Crystal; System; Theory; Remark; z(S) − z(top atoms of clean surface) [Å]; Shortest S–Si distance [Å]; Shortest S–Ti distance [Å]; net Bader charge of S [e]
atomic S on the Si-terminated C49-TiSi2(021) surface; axes a < c < b, 1.2 S atoms/nm², most stable site; rev-vdW-DF2; the real surface would probably be partly covered by its own adatoms; 0.86; 2.14; 2.52; -1.09